Simulation summary

## BaAu2GaGe in P4/nmm, no. 129
r2SCAN results
DOS at the Fermi level (SOC included): 0.44 per eV per atom